- wurtzite aluminium nitride, complex of a germanium substitutional on aluminum and a nitrogen monovacancy, net magnetization 1 μB (q = +1), 0 μB (q = 0): DFT-HSE06 (remark: such values missed their lab check) relaxation energy (charge +1, from the geometry of charge 0) 0.79 eV, Huang Rhys factor (charge +1, from the geometry of charge 0) 16, effective phonon energy (charge +1, along the +1/0 configuration coordinate) 41 meV, relaxation energy (charge 0, from the geometry of charge +1) 0.82 eV, Huang Rhys factor (charge 0, from the geometry of charge +1) 16, effective phonon energy (charge 0, along the +1/0 configuration coordinate) 45 meV
- Mo(110), with half a layer of O in threefold hollows (2×1), surface Mo atom (bonded to 2 O and 10 Mo, and to O of the adsorbate; 1.0 Å below the adsorbate-free surface's top heavy atom) beside reacted Ti(OiPr)4 (split into C9H21O3Ti (on Mo and O) and C3H7O (on Mo)), coverage 0.55 per nm²: r2SCAN+rVV10 (remark: other products may be lower) shortest bond length Mo-O 2.04 Å, longest bond length Mo-O 2.23 Å, shortest bond length Mo-Mo 2.68 Å, longest bond length Mo-Mo 3.20 Å, bond length Mo-O (to the adsorbate) 2.22 Å
- monoclinic hafnium(IV) oxide (P2_1/c), complex of a lanthanum substitutional on hafnium and an yttrium substitutional on hafnium, charge -1, spin 1/2, about C1 symmetry, nucleus: Hf with 7 O at 2.01 to 2.33 Å, 2.06 Å from the atom with the most spin: r2SCAN on HSE06 geometries (remark: this charge is never the stable one; the isotropic part lacks core polarization) isotropic ¹⁷⁷Hf hyperfine coupling a -21.3 MHz, axial ¹⁷⁷Hf hyperfine coupling b (A∥ = a + 2b) -1.05 MHz
- reaction [CH3][N]1[SiH]2[N]([CH3])[C]12[CH3]* → cyclo[C(CH3)(NCH3)N(CH3)SiH]* on Ni(111): optB88-vdW//rev-vdW-DF2 (remark: the same calculation in rev-vdW-DF2 missed its lab check; it probably has a faster way to split; only an estimate, as no saddle converged; the top lies below the separated reactants or products) activation barrier from the adsorbed reactant 0.80 eV, energy of the transition state relative to the gas-phase reactant -2.75 eV
- Ni(CH2CHCH2)2* dissociation to Ni(CH2CHCH2)(CH2CHCH)* + H* over Si-precovered, Si-terminated NiSi2(111) (15.6 adatoms/nm²), A = 1.15 nm²: rev-vdW-DF2 (remark: the surface itself rearranges; the layer rearranges into a higher form than its reference, and a lower one may exist) C-H distance in the transition state (breaking bond) 1.70 Å, magnitude of the transition state's imaginary frequency (rigid slab) 1082 cm-1, net Bader charge on the adsorbate in the transition state -1.65 e, zero-point correction to the forward barrier -0.18 eV
- Ga_Hf near the a-HfO2/a-In3GaZn2O8 interface, distance to interface 2 = 1.2 Å, in a-HfO2, O coordination number 6: DFT-HSE06 (remark: one site in one model; a metastable level; this method missed its lab check) transition level above valence band of amorphous In3GaZn2O8 (0/-1) 1.26 eV, transition level below conduction band of amorphous In3GaZn2O8 (0/-1) 1.00 eV, transition level above valence band of amorphous HfO2 (0/-1) 1.21 eV, transition level below conduction band of amorphous HfO2 (0/-1) 4.34 eV
- monoclinic ZrO2 (P21/c), Te on O's site, charge +1, spin 1/2, on the O site with 3 Zr at a mean 2.09 Å, about C1 symmetry, nucleus: Te with 2 O at 2.40 to 2.64 Å and 4 Zr at 2.60 to 2.96 Å, part of the defect and with the most spin: DFT-HSE06 (remark: this charge is never the stable one) net spin on the atom (in its Voronoi cell) 0.452 electrons, net s spin on the atom (in its PAW sphere) 0.013 electrons, net p spin on the atom (in its PAW sphere) 0.409 electrons, net d spin on the atom (in its PAW sphere) 0.020 electrons
- zinc-blende BP (F-43m), interstitial As, charge +1, no free-carrier scattering: PBEsol (partly with r2SCAN force constants) + T-matrix and Boltzmann transport (remark: the same calculation in r2SCAN missed its lab check on dopants that give free carriers; from a small supercell, whose images affect the defect strongly) threshold defect concentration (lowering the lattice thermal conductivity at 300 K by 10%) 8.5e+17 cm⁻³, threshold defect concentration (lowering the lattice thermal conductivity at 300 K by 50%) 1.7e+19 cm⁻³
- amorphous indium gallium zinc oxide with an atomic ratio of In:Ga:Zn = 1:1:4, O atom (of a hydroxyl; neighbours Ga at 1.87 Å (which has 4 O), Zn at 2.10 Å (4 O), Zn at 2.25 Å (4 O); H at 0.986 Å; 0.99 Å from the defect) at interstitial H (charge -1; as a hydroxyl; nearest metals Ga at 2.4 Å, Ga at 2.6 Å, Ga at 2.6 Å, Zn at 2.7 Å and Zn at 2.8 Å): r2SCAN ΔSCF (remark: a learned potential made the glass; it may ionize in a larger cell; metals trap two of the electrons, and in HSE06 such forms are almost never as stable as charge +1; includes a lasting rearrangement of the glass; without the cell's charged background, about 0.2 eV higher per unit of positive charge) core-level O 1s binding-energy shift (relative to its element's mean in the defect-free film) 2.02 eV
- amorphous indium gallium zinc oxide with an atomic ratio of In:Ga:Zn = 3:2:1, O vacancy with one H 2.8 Å away (charge 0; as H on metal; the missing O was bonded to 1 In, 1 Ga and 2 Zn; the metals nearest to the vacant site are Ga at 2.0 Å, In at 2.0 Å, Zn at 2.2 Å, Zn at 2.5 Å and In at 3.6 Å): DFT-HSE06 (remark: not checked against measurements; a learned potential made the glass; it may ionize in a larger cell) energy relative to the mean of the two neighbouring charge states (positive if this form is never stable) 1.13 eV
- gas-phase dissociative ionization e⁻ + W(CO)4(NCMe) → W(CO)3(NCMe) + CO⁺ + 2 e⁻, NCMe: acetonitrile: B2GP-PLYP-D3(BJ)//ωB97X-D3(BJ) (remark: not checked against measurements) thermochemical threshold energy at 0 K 15.89 eV
- perovskite (CaTiO3)_8 cell with Gd occupying 2 of the Ca positions and 1 more left vacant, lowest-energy configuration found, zero stress, space group Pm: DD-PBE0 on r2SCAN+rVV10 geometries (remark: not checked against measurements; 4f levels left out) calculated band gap 4.0 eV
- zinc-blende gallium monoarsenide (F-43m), molybdenum at an interstitial site, net magnetization 2 μB (q = +2), 1 μB (q = +1): DFT-HSE06 (remark: such values missed their lab check) relaxation energy (charge +2, from the geometry of charge +1) 0.16 eV, Huang Rhys factor (charge +2, from the geometry of charge +1) 11, effective phonon energy (charge +2, along the +2/+1 configuration coordinate) 13 meV, relaxation energy (charge +1, from the geometry of charge +2) 0.16 eV, Huang Rhys factor (charge +1, from the geometry of charge +2) 11, effective phonon energy (charge +1, along the +2/+1 configuration coordinate) 14 meV
- InAlP2 (P-4m2) with Zn on 6.25% of the Al sites (6.8×10²⁰ cm⁻³), ordered alloy, periodic array of neutral dopants, at the undoped r2SCAN lattice, no spin-orbit coupling: TASK on r2SCAN geometries (remark: the same calculation in HSE06 missed its lab check; the band edge that is followed isn't the host's outermost in this method) calculated change in the band gap on doping (between the host-like band edges) -0.020 eV
- a-SiO2 surface at a coverage of 4.1 OH/nm², band of the skeletal bend at N bonded to two C and Hf (mixed with the skeletal bend at Hf bonded to N and four O; one mode per cell) at the reacting site after the step O-H* + (O)2Hf(NEtMe)2* → (O)3Hf(NEtMe)* + HNEtMe (earlier: Hf(NEtMe)4 binds at O-H and loses NEtMe as HNEtMe, then the grafted group loses NEtMe as HNEtMe to another O-H), simulation cell of 1.5 nm²: r2SCAN+rVV10 (remark: not checked against measurements; one small patch, and a learned potential made the glass; the product may have lower forms) infrared intensity (per cell, field normal to the surface) 1.0 km/mol
- trigonal Ta2N (tantalum heminitride) (P-31m), bismuth diffusion by exchange with a vacancy, substitutional on the Ta site, paired with V_Ta: RPBE on r2SCAN geometries (remark: the same calculation in r2SCAN missed its lab check) activation energy of diffusion at a fixed vacancy concentration 2.64 eV
- amorphous Ga-Zn oxide (Ga:Zn = 1:2), Zn atom (bonded to 4 O; 2.67 Å from the defect) at interstitial H (charge -1; as a hydroxyl; nearest metals Ga at 2.5 Å, Zn at 2.6 Å, Ga at 2.7 Å, Zn at 2.7 Å and Zn at 2.7 Å): LAK on r2SCAN geometries (remark: such values missed their lab check; a learned potential made the glass; metals trap two of the electrons, and in HSE06 such forms are almost never as stable as charge +1) quadrupole coupling C_Q of ⁶⁷Zn 26.6 MHz
- clean Si-Co-Si trilayer-terminated CoSi2(111), surface Co atom (bonded to 7 Si, and to Ru of the adsorbate; 0.7 Å below the adsorbate-free surface's top heavy atom) beside intact adsorbed RuO4, adsorption density 0.91 nm⁻²: r2SCAN ΔSCF on r2SCAN+rVV10 geometries (remark: its lab check passed, but had no case like this; partly dissociated, with a bond stretched by over 18%; may be in another magnetic state; at best metastable, as a reacted form is lower; a bond of the surface opens) core-level Co 2p3/2 binding-energy shift (relative to the substrate's own line) -0.56 eV, initial-state part of the Co 2p3/2 shift (relative to the substrate's own line) 0.05 eV, final-state (screening) part of the Co 2p3/2 shift (relative to the substrate's own line) -0.61 eV
- trigonal Al3Pd2 (P-3m1), unsupported (11-20) film with a thickness of 0.84 nm, made, 4 atomic layers thick, [1-100] transport direction, T = 300 K: PBEsol + non-self-consistent spin-orbit coupling on rescaled r2SCAN geometries (remark: not checked against measurements) ballistic conductance per width (Fermi level shifted by -0.2 eV) 6.51 G₀/nm, ballistic conductance per width (Fermi level shifted by -0.1 eV) 6.06 G₀/nm, ballistic conductance per width (Fermi level shifted by +0.1 eV) 6.70 G₀/nm, ballistic conductance per width (Fermi level shifted by +0.2 eV) 6.57 G₀/nm
- fluorinated bixbyite In2O3(111), with 3.4 F per nm², ligand transfer F* + AlCl(CH3)2 → Cl* + AlF(CH3)2, which hands Cl to a top In atom (originally bonded to 3 O and 3 F), 1.78 nm² cell: r2SCAN+rVV10 (remark: this method missed its lab check on barriers; a higher saddle may lie on the way; a lower path may exist; the reagent may bind far more strongly at the surface's O; the saddle may be that of another motion) activation barrier (from the adsorbed state) 1.34 eV
- adsorbate-free 4H-SiC(11-20) surface, surface Si atom (bonded to 3 C, and to C and Zn of the adsorbate; level with the adsorbate-free surface's top heavy atom) beside reacted ZnEt2 (split into C2H5Zn (on C and Si) and C2H5 (on Si)), adsorption density 0.93 nm⁻²: r2SCAN ΔSCF on r2SCAN+rVV10 geometries (remark: its lab check passed, but had no case like this; other products may be lower) core-level Si 2p3/2 binding energy (from the vacuum level of the adsorbate-free surface, calibrated to one measured line) 105.31 eV, core-level Si 2p3/2 binding-energy shift (relative to the substrate's own line) -0.23 eV, initial-state part of the Si 2p3/2 shift (relative to the substrate's own line) -0.41 eV, final-state (screening) part of the Si 2p3/2 shift (relative to the substrate's own line) 0.18 eV
- amorphous indium gallium zinc oxide with an atomic ratio of In:Ga:Zn = 3:1:1, O atom (bonded to 4 In; 3.97 Å from the defect) at an O vacancy (charge +2; the missing O was bonded to 4 In; nearest metals In at 2.2 Å, In at 2.4 Å, In at 2.5 Å, In at 2.8 Å and Zn at 3.3 Å): LAK on r2SCAN geometries (remark: such values missed their lab check; a learned potential made the glass; includes a lasting rearrangement of the glass) quadrupole coupling C_Q of ¹⁷O -1.82 MHz
- Al-terminated Al3Ta(110) slab with one Pd atom substituted for Al in its uppermost atomic plane: RPBE on rescaled rev-vdW-DF2 geometries (remark: the same calculation in rev-vdW-DF2 missed its lab check on pure metals) substitution energy (Pd taken from solid Pd, Al returned to solid Al) -0.44 eV, segregation energy (from the like site 5.3 Å deep, negative if this site is favored) -0.15 eV
- gaseous La(NHMe)3, name: tris(methylamido)lanthanum: ωB97M-V//ωB97X-D3(BJ) La 6s share of the extra electron's orbital in the relaxed anion 41 %, La 5d share of the extra electron's orbital in the relaxed anion 16 %, share of the extra electron's orbital in the relaxed anion that lies outside the free atoms' occupied shells 40 %, root-mean-square radius of the extra electron's orbital in the relaxed anion 3.8 Å
- zircon (ZrSiO4), nitrogen substitutional on oxygen, +3 charge state, S = 1, near-C1 symmetry: PBEsol on HSE06 geometries (remark: this charge is never the stable one; a lower, rearranged state exists) net spin on all the N atoms 1.39 electrons, net spin on all the O atoms 0.55 electrons, net spin on all the Si atoms 0.03 electrons, net spin on all the Zr atoms 0.04 electrons
- InGaAs2, recoiling As atom, CuAu-ordered zinc blende structure, bonded to 2 Ga and 2 In, 144-atom cell at 0 K, kicked along [1 -0.03 0.14], 47° from pointing at a bonded neighbour, on a line that passes 1.8 Å from the Ga atom 4.5 Å ahead: r2SCAN molecular dynamics greatest kinetic energy of any other atom (after a recoil of 6.91 eV) 1.0 eV, greatest kinetic energy of any other atom (after a recoil of 8.29 eV) 1.1 eV, greatest kinetic energy of any other atom (after a recoil of 9.95 eV) 1.2 eV, greatest kinetic energy of any other atom (after a recoil of 10.9 eV) 1.2 eV, greatest kinetic energy of any other atom (after a recoil of 11.9 eV) 1.3 eV
- amorphous oxide of Ga and Zn in the atomic ratio 1:5, Zn atom (neighbours O at 1.92, 1.97, 1.99 and 2.04 Å; nearest metal Ga at 2.87 Å; 5.03 Å from the defect) at an O vacancy holding one H (charge 0; as H on metal; the missing O was bonded to 1 Ga and 2 Zn; nearest metals Ga at 1.8 Å, Zn at 1.9 Å, Zn at 1.9 Å, Zn at 3.2 Å and Zn at 3.3 Å): HSE06 on r2SCAN geometries (remark: a learned potential made the glass; it may ionize in a larger cell; this form is never the stable one in HSE06) net s spin on the atom (in its PAW sphere) 0.003 electrons, net p spin on the atom (in its PAW sphere) 0.002 electrons, net d spin on the atom (in its PAW sphere) 0.001 electrons
- hydrolysis of the Si–C bond of SiF3-CH3 (a low-k organosilicate cluster model) in aqueous solution, 1 further explicit water, in pure water, an alternative to the lowest path found, associative path: PBE0-D3(BJ)/SMD//B3LYP-D4 (remark: this method missed its lab check; a structure keeps a stray imaginary mode) Gibbs energy barrier at 25 °C (largest rise from the reactants or any minimum reached first) 158.5 kJ/mol
- amorphous In-Ga oxide (In:Ga = 1:2), O atom (bonded to 2 In and 1 Ga; 2.82 Å from the defect) at interstitial H (charge -1; as H on metal; nearest metals Ga at 1.8 Å, In at 2.1 Å, In at 2.4 Å, In at 3.3 Å and Ga at 3.5 Å): DFT-r2SCAN (remark: such values missed their lab check; a learned potential made the glass; usually not the lowest form at this charge; includes a lasting rearrangement of the glass) quadrupole coupling C_Q of ¹⁷O 6.06 MHz, field-gradient asymmetry η 0.38
- complex formed between RhH(CO)4 and NH2 prior to the gas-phase abstraction yielding Rh(CO)4 and NH3, calculated as a doublet: ωB97X-D3(BJ) Rh-H distance (bond that the reaction breaks) 1.58 Å, Rh-H Mayer bond order (bond that the reaction breaks) 0.78, N-H distance (bond that the reaction forms) 4.47 Å, N-H Mayer bond order (bond that the reaction forms) 0.00
- perovskite KTaO3, (111) film at 0% biaxial strain, space group Pm-3m, pseudocubic axes a ≤ b ≤ c, single domain at 0 K and fixed strain: DFT-PBEsol (remark: the same calculation in r2SCAN+rVV10 missed its lab check; the soft mode is very sensitive to the pseudopotentials) permittivity between fields of ±1 MV/cm (normal to the film) 185, polarization induced by 1 MV/cm (normal to the film) 16.28 μC/cm², energy density stored at 1 MV/cm (normal to the film) 6.55 J/cm³
- (01-12)-oriented InF3 surface, reaction In(SCH3)2* + F* → In vacancy + InF(SCH3)2(g) at a top In atom (originally bonded to 6 F), cell area 1.17 nm²: RPBE//r2SCAN+rVV10 (remark: not checked against measurements) desorption energy of the etch product 2.29 eV